DFT results

[r2SCAN+rVV10] free-standing (01-11) film of 8 cation layers cut from hexagonal (P-3m1) La2O3, indices defined for lattice constants 3.9, 3.9, 6.1 Å, nothing adsorbed (remark: not checked against measurements): surface stress f along the 3.93 Å cell axis (f > 0 for tension) = 1.99 N/m, surface stress f_⊥ (perpendicular to the 3.93 Å cell edge, positive for tension) = 1.12 N/m, absolute off-diagonal component of the surface stress tensor, with one axis along the 3.93 Å cell edge = 0.01 N/m